First-principles data

Q: What does r2SCAN+rVV10 give for the reaction Y-O + NH3 → Y-NH2 + H-O of one molecule with one Y-O bond in a-Y2O3 (at one 2.19 Å bond picked for a low transition state, with the attacked Y bonded to 6 O, and the leaving O to 3 Y at angles of 113° and 124° to the bond) (remark: barely checked against measurements; a learned potential made the glass; other bonds change too; probably about 0.2 eV too low, to judge by coupled cluster on molecules; the search is unsure in glasses with a metal; the attacked bond doesn't fully break)?
A: The activation barrier (from the molecule's lowest state beside the bond) is 0.25 eV.

Q: What does r2SCAN on r2SCAN+rVV10 geometries give for the reaction Si-O + HBr → Si-Br + H-O of one molecule with one Si-O bond in a-HfSiO4 (at one 1.6 Å bond picked for a low transition state and for a low product, with the attacked Si bonded to 4 O, and the leaving O to 2 Si at an angle of 130° to the bond) (remark: barely checked against measurements; a learned potential made the glass; other bonds change too; probably about 0.2 eV too low, to judge by coupled cluster on molecules; the search is unsure in glasses with a metal; the highest of 2 saddles; includes the molecule's move from another atom, where it may react more easily; the attacked bond doesn't fully break; a higher saddle may lie on the way)?
A: The activation barrier (from the molecule's lowest state beside the bond) is 0.19 eV.

Task: estimate the RPBE//r2SCAN+rVV10 result for the etch step *Ga + *PH2 + HBr(g) → *Ga-Br + PH3(g) (HBr turning PH2 into PH3; once the site has reacted with 2 HBr) on clean GaP(110) slab (1.25 nm² cell) (remark: not checked against measurements; a higher saddle may lie on the way; the saddle covers only a later part of the step).
Answer: activation barrier (from the adsorbed state) 0.71 eV and transition-state energy (relative to the separated reactants) 0.81 eV

Task: estimate the RPBE//r2SCAN+rVV10 result for the reaction O-GaMe2* + glycol → O-GaMe(OCH2CH2OH)* + CH4 (co-reactant's ligand exchange; following O-H* + GaMe3 → O-GaMe2* + CH4; the grafted Ga is bonded to one O and one OH of the surface) on OH-terminated α-cristobalite SiO2(101) with 4.9 OH nm⁻² as single silanols (1.63 nm² cell) (remark: r2SCAN+rVV10 missed its lab check on barriers).
Answer: activation barrier (from the adsorbed state) 1.37 eV, transition-state energy (relative to the separated reactants) 0.78 eV and reverse barrier (from the adsorbed products) 1.32 eV

Q: What does HSE06-D3(BJ)//r2SCAN+rVV10 give for the reaction Ga(CH3)3(g) → Ga(CH3)2* + CH3* (dissociative adsorption; Ga(CH3)2 goes to the N atom and CH3 to the In atom) at two top atoms that face each other across a trough (bare In and bare N) on bare InN(10-10) (1.61 nm² cell) (remark: r2SCAN+rVV10 missed its lab check on barriers)?
A: The activation barrier (from the adsorbed state) is 0.04 eV, the transition-state energy (relative to the separated reactants) is -1.99 eV and the reverse barrier is 0.26 eV.

Task: estimate the rev-vdW-DF2 on r2SCAN+rVV10 geometries result for the reaction Si-O + HBr → Si-Br + H-O of one molecule with one Si-O bond in a-MgSiO3 (at the bond with the lowest transition state found) (remark: barely checked against measurements; a learned potential made the glass; probably about 0.2 eV too low, to judge by coupled cluster on molecules; the search is unsure in glasses with a metal; the molecule may have easier ways to react; a higher saddle may lie on the way; includes the molecule's move from another atom, where it may react more easily).
Answer: activation barrier (from the molecule's lowest state beside the bond) 0.04 eV

Task: estimate the rev-vdW-DF2//r2SCAN+rVV10 result for the reaction Si3H8(g) → SiH(SiH3)2* + H* (dissociative adsorption; SiH(SiH3)2 goes to the Si adatom and H to the Si rest atom) at an adatom and the nearest rest atom (bare Si and bare Si) on clean Si(111)-2×2 with adatoms (1.54 nm² cell) (remark: r2SCAN+rVV10 missed its lab check on barriers).
Answer: activation barrier (from the adsorbed state) 0.55 eV, transition-state energy (relative to the separated reactants) 0.06 eV, reverse barrier 2.09 eV and overall barrier (largest rise from any state to a later one) 0.55 eV

Q: What does r2SCAN+rVV10 give for the reaction Cl* + H* → HCl(g) (recombinative desorption) at neighbouring atoms of two dimers in one row (Ge-Cl and Ge-H) on otherwise hydrogen-passivated Ge(001)(2×1) with one gallium atom incorporated as the first atom's intradimer neighbour (no H on Ga, 2.56 nm² cell) (remark: this method missed its lab check on barriers; no saddle was found)?
A: The activation barrier is 2.19 eV.

Task: estimate the r2SCAN+rVV10 result for the reaction GeH4(g) + NH2* → NH(GeH3)* + H2(g) (exchange with a surface group; the two bonds swap partners) at a surface Al atom on H/AlN(0001), with the reaction site excluded from the H coverage (H on three top atoms in four, a neighbouring Al bears H, 1.00 nm² cell) (remark: not checked against measurements; a higher saddle may lie on the way; a lower path may exist; the surface rearranged as it relaxed).
Answer: activation barrier (from the adsorbed state) 3.41 eV, transition-state energy (relative to the separated reactants) 2.57 eV and reverse barrier (from the adsorbed products) 2.63 eV

Task: estimate the RPBE//r2SCAN+rVV10 result for the ligand transfer Cl* + Hhfac → hfac* + HCl, which hands hfac to a top Cu atom (originally bonded to 3 Cl) on CuCl(110) (1.60 nm² cell) (remark: r2SCAN+rVV10 missed its lab check on barriers; a lower path may exist; no saddle was found; the product has a lower form; the whole slab distorted, so it may not be the real surface).
Answer: activation barrier (from the adsorbed state) 0.99 eV and overall barrier (largest rise from any state to a later one, desorption included) 1.60 eV

Task: estimate the r2SCAN+rVV10 result for the ligand transfer F* + GeCl4 → Cl* + GeFCl3, which hands Cl to a top Al atom (originally bonded to 4 F and 2 O) on amorphous AlOF (1.39 nm² cell) (remark: this method missed its lab check on barriers; one site of one small amorphous model; the starting site has a lower form).
Answer: activation barrier (from the adsorbed state) 0.91 eV, transition-state energy (relative to the separated reactants) 0.37 eV, reverse barrier (from the adsorbed products) 0.95 eV and overall barrier (largest rise from any state to a later one, desorption included) 0.99 eV

Task: estimate the r2SCAN+rVV10 result for the reaction Hf-O + NH3 → Hf-NH2 + H-O of one molecule with one Hf-O bond in a-La2Hf2O7 (at one 2.02 Å bond picked as typical, with the attacked Hf bonded to 6 O, and the leaving O to 2 Hf and 1 La at angles of 104° and 138° to the bond) (remark: barely checked against measurements; a learned potential made the glass; other bonds change too; probably about 0.2 eV too low, to judge by coupled cluster on molecules; the search is unsure in glasses with a metal; includes the molecule's move from another atom, where it may react more easily; the attacked bond doesn't fully break).
Answer: activation barrier (from the molecule's lowest state beside the bond) 1.13 eV